DFT results

| crystal | system | theory | remark | result |
|---|---|---|---|---|
| indium zinc oxide (amorphous, 1 In per 5 Zn) | O atom (bonded to 4 Zn; 3.03 Å from the defect) at interstitial H (charge -1; as a hydroxyl; nearest metals Zn at 2.4 Å, Zn at 2.6 Å, Zn at 2.7 Å, Zn at 2.9 Å and Zn at 3.0 Å) | HSE06 on r²SCAN geometries | such values missed their lab check; a learned potential made the glass; it may ionize in a larger cell; metals trap two of the electrons, and in HSE06 such forms are almost never as stable as charge +1 | quadrupole coupling C_Q of ¹⁷O -2.22 MHz |
| amorphous In-Zn oxide (In:Zn = 1:2) | O atom (bonded to 5 Zn; 2.59 Å from the defect) at interstitial H (charge -1; as H on metal; nearest metals Zn at 1.6 Å, In at 1.8 Å, Zn at 2.4 Å, Zn at 2.9 Å and Zn at 3.1 Å) | HSE06 on r²SCAN geometries | such values missed their lab check; a learned potential made the glass; usually not the lowest form at this charge | quadrupole coupling C_Q of ¹⁷O 3.27 MHz |
| gallium zinc oxide (amorphous, 1 Ga per 1 Zn) | O atom (bonded to 1 Ga and 3 Zn; 2.75 Å from the defect) at an O vacancy with one H 2.2 Å away (charge -1; as H on metal; the missing O was bonded to 1 Ga and 3 Zn; the metals nearest to the vacant site are Ga at 1.5 Å, Zn at 1.7 Å, Zn at 1.8 Å, Zn at 2.0 Å and Ga at 3.3 Å) | LAK on r²SCAN geometries | such values missed their lab check; a learned potential made the glass; metals trap two of the electrons | quadrupole coupling C_Q of ¹⁷O 2.07 MHz |
| amorphous In-Ga-Zn oxide (In:Ga:Zn = 1:4:1) | O atom (bonded to 3 Ga; 3.40 Å from the defect) at an O vacancy (charge 0; the missing O was bonded to 1 In and 2 Ga; nearest metals Ga at 1.8 Å, In at 1.8 Å, Ga at 2.6 Å, Ga at 3.3 Å and Ga at 3.3 Å) | r2SCAN meta-GGA | such values missed their lab check; a learned potential made the glass | quadrupole coupling C_Q of ¹⁷O 4.11 MHz; field-gradient asymmetry η 0.86 |
| indium zinc oxide (amorphous, 1 In per 1 Zn) | O atom (bonded to 3 In and 1 Zn; 2.61 Å from the defect) at an O vacancy holding one H (charge -1; as H on metal; the missing O was bonded to 1 In and 3 Zn; nearest metals Zn at 2.2 Å, Zn at 2.2 Å, Zn at 2.2 Å, In at 2.3 Å and Zn at 2.7 Å) | HSE06 on r²SCAN geometries | such values missed their lab check; a learned potential made the glass; it may ionize in a larger cell; metals trap two of the electrons, and in HSE06 such forms are almost never as stable as charge +1 | quadrupole coupling C_Q of ¹⁷O 3.59 MHz |
| amorphous In-Ga-Zn-O (In:Ga:Zn = 2:3:1) | O atom (bonded to 2 In and 2 Ga; 2.70 Å from the defect) at interstitial H (charge -1; as a hydroxyl; nearest metals Ga at 2.4 Å, Ga at 2.5 Å, In at 2.6 Å, Ga at 2.7 Å and In at 2.9 Å) | r2SCAN meta-GGA | such values missed their lab check; a learned potential made the glass; it may ionize in a larger cell; metals trap two of the electrons, and in HSE06 such forms are almost never as stable as charge +1; the sign means little, as η is near 1 | quadrupole coupling C_Q of ¹⁷O 3.11 MHz; field-gradient asymmetry η 0.95 |
| amorphous In-Ga-Zn-O (In:Ga:Zn = 1:2:1) | O atom (bonded to 1 In, 1 Ga and 1 Zn at 1.84 to 2.15 Å), quenched, defect-free, sample ID 6 | LAK on r²SCAN geometries | such values missed their lab check; a learned potential made the glass | quadrupole coupling C_Q of ¹⁷O 4.31 MHz |
| gallium zinc oxide (amorphous, 5 Ga per 1 Zn) | O atom (bonded to 2 Ga and 1 Zn at 1.81 to 2.03 Å), quenched, defect-free, sample ID 3 | LAK on r²SCAN geometries | such values missed their lab check; a learned potential made the glass | quadrupole coupling C_Q of ¹⁷O 4.18 MHz |
| indium zinc oxide (amorphous, 2 In per 1 Zn) | O atom (bonded to 1 In and 3 Zn; 3.41 Å from the defect) at interstitial H (charge -1; as H on metal; nearest metals Zn at 1.7 Å, In at 1.9 Å, In at 2.7 Å, In at 3.1 Å and In at 3.2 Å) | HSE06 on r²SCAN geometries | such values missed their lab check; a learned potential made the glass; usually not the lowest form at this charge | quadrupole coupling C_Q of ¹⁷O 1.95 MHz |
| gallium zinc oxide (amorphous, 1 Ga per 5 Zn) | O atom (bonded to 4 Zn; 3.05 Å from the defect) at an O vacancy (charge 0; the missing O was bonded to 5 Zn; nearest metals Zn at 1.9 Å, Zn at 2.0 Å, Zn at 2.1 Å, Zn at 2.4 Å and Zn at 2.6 Å) | HSE06 on r²SCAN geometries | such values missed their lab check; a learned potential made the glass | quadrupole coupling C_Q of ¹⁷O -2.68 MHz |
| a-InGaZnO4 (cooling rate 270 K/ps) | O atom (bonded to 1 Ga and 2 Zn; to 1 Ga and 3 Zn without the defect; 2.84 Å from the defect) at interstitial H (charge +1; as a hydroxyl; nearest metals Zn at 2.3 Å, Zn at 2.6 Å, In at 2.7 Å, Ga at 2.7 Å and Zn at 2.7 Å) | LAK on r²SCAN geometries | such values missed their lab check; a learned potential made the glass | quadrupole coupling C_Q of ¹⁷O -4.21 MHz |
| indium gallium oxide (amorphous, 1 In per 2 Ga) | O atom (bonded to 1 In and 3 Ga; 3.07 Å from the defect) at an O vacancy (charge 0; the missing O was bonded to 3 Ga; nearest metals Ga at 1.5 Å, Ga at 1.5 Å, Ga at 2.4 Å, Ga at 3.0 Å and Ga at 3.0 Å) | LAK on r²SCAN geometries | such values missed their lab check; a learned potential made the glass | quadrupole coupling C_Q of ¹⁷O 2.87 MHz |
| amorphous In-Ga-Zn-O (In:Ga:Zn = 3:2:1) | O atom (neighbours Ga at 2.08 Å (which has 4 O), In at 2.09 Å (5 O), In at 2.14 Å (5 O), In at 2.50 Å (6 O); 2.47 Å from the defect) at an O vacancy (charge +2; the missing O was bonded to 1 In, 1 Ga and 1 Zn; nearest metals Ga at 2.2 Å, In at 2.5 Å, Zn at 2.6 Å, In at 3.1 Å and Ga at 3.5 Å) | LAK on r²SCAN geometries | such values missed their lab check; a learned potential made the glass | quadrupole coupling C_Q of ¹⁷O 3.64 MHz; field-gradient asymmetry η 0.38 |
| amorphous In-Ga oxide (In:Ga = 1:5) | O atom (bonded to 3 Ga at 1.85 to 1.86 Å), defect-free, quenched sample 7 | LAK on r²SCAN geometries | such values missed their lab check; a learned potential made the glass | quadrupole coupling C_Q of ¹⁷O 6.54 MHz |
| amorphous In-Ga-Zn-O (In:Ga:Zn = 3:1:1) | O atom (bonded to 3 In at 2.03 to 2.11 Å), quenched, defect-free, sample ID 8 | LAK on r²SCAN geometries | such values missed their lab check; a learned potential made the glass | quadrupole coupling C_Q of ¹⁷O 4.73 MHz |
| amorphous In-Ga-Zn-O (In:Ga:Zn = 2:1:2) | O atom (bonded to 1 In, 1 Ga and 2 Zn; 3.52 Å from the defect) at interstitial H (charge -1; as a hydroxyl; nearest metals Zn at 2.6 Å, Zn at 2.7 Å, In at 2.7 Å, Ga at 3.0 Å and Zn at 3.2 Å) | HSE06 on r²SCAN geometries | such values missed their lab check; a learned potential made the glass; it may ionize in a larger cell; metals trap two of the electrons, and in HSE06 such forms are almost never as stable as charge +1; includes a lasting rearrangement of the glass | quadrupole coupling C_Q of ¹⁷O -3.07 MHz |
| amorphous In-Zn oxide (In:Zn = 5:1) | O atom (bonded to 4 In at 2.09 to 2.26 Å), defect-free, quenched sample 5 | LAK on r²SCAN geometries | such values missed their lab check; a learned potential made the glass; the sign means little, as η is near 1 | quadrupole coupling C_Q of ¹⁷O -1.71 MHz |
| indium gallium oxide (amorphous, 2 In per 1 Ga) | O atom (bonded to 2 In and 1 Ga; 2.77 Å from the defect) at an O vacancy holding one H (charge +1; as H on metal; the missing O was bonded to 3 In and 1 Ga; nearest metals In at 2.2 Å, In at 2.2 Å, In at 2.2 Å, Ga at 2.3 Å and Ga at 4.0 Å) | r2SCAN meta-GGA | such values missed their lab check; a learned potential made the glass | quadrupole coupling C_Q of ¹⁷O 4.44 MHz; field-gradient asymmetry η 0.10 |
| amorphous In2O3 | O atom (bonded to 4 In; 3.37 Å from the defect) at an O vacancy holding one H (charge +1; as H on metal; the missing O was bonded to 4 In; nearest metals In at 2.0 Å, In at 2.4 Å, In at 2.5 Å, In at 2.6 Å and In at 3.4 Å) | HSE06 on r²SCAN geometries | such values missed their lab check; a learned potential made the glass; the sign means little, as η is near 1 | quadrupole coupling C_Q of ¹⁷O 1.28 MHz |
| amorphous Ga2O3 | O atom (bonded to 3 Ga; 2.98 Å from the defect) at interstitial H (charge -1; as a hydroxyl; nearest metals Ga at 2.5 Å, Ga at 2.5 Å, Ga at 2.7 Å, Ga at 3.2 Å and Ga at 3.2 Å) | r2SCAN meta-GGA | such values missed their lab check; a learned potential made the glass; metals trap two of the electrons | quadrupole coupling C_Q of ¹⁷O 5.46 MHz; field-gradient asymmetry η 0.43 |
| amorphous In-Ga-Zn-O (In:Ga:Zn = 1:1:2) | O atom (bonded to 1 Ga and 3 Zn; 2.67 Å from the defect) at an O vacancy (charge +2; the missing O was bonded to 4 Zn; nearest metals Zn at 1.9 Å, Zn at 2.2 Å, Zn at 2.4 Å, Zn at 2.7 Å and Zn at 2.9 Å) | HSE06 on r²SCAN geometries | such values missed their lab check; a learned potential made the glass | quadrupole coupling C_Q of ¹⁷O -2.92 MHz |
| gallium zinc oxide (amorphous, 2 Ga per 1 Zn) | O atom (bonded to 3 Ga; 2.71 Å from the defect) at an O vacancy holding one H (charge +1; as H on metal; the missing O was bonded to 2 Ga and 1 Zn; nearest metals Zn at 1.9 Å, Ga at 2.0 Å, Ga at 2.5 Å, Ga at 3.1 Å and Ga at 3.2 Å) | HSE06 on r²SCAN geometries | such values missed their lab check; a learned potential made the glass | quadrupole coupling C_Q of ¹⁷O 5.89 MHz |
| amorphous In-Ga-Zn-O (In:Ga:Zn = 1:1:4) | O atom (bonded to 2 In and 2 Zn; 2.54 Å from the defect) at an O vacancy (charge +2; the missing O was bonded to 2 In and 2 Zn; nearest metals Zn at 2.2 Å, Zn at 2.2 Å, Ga at 2.7 Å, In at 2.8 Å and In at 2.9 Å) | LAK on r²SCAN geometries | such values missed their lab check; a learned potential made the glass | quadrupole coupling C_Q of ¹⁷O -3.04 MHz |
| amorphous In-Ga-Zn oxide (In:Ga:Zn = 4:1:1) | O atom (bonded to 4 In; 3.55 Å from the defect) at an O vacancy (charge 0; the missing O was bonded to 4 In; nearest metals In at 1.9 Å, In at 2.2 Å, In at 2.3 Å, In at 2.7 Å and In at 3.9 Å) | LAK on r²SCAN geometries | such values missed their lab check; a learned potential made the glass | quadrupole coupling C_Q of ¹⁷O 2.47 MHz |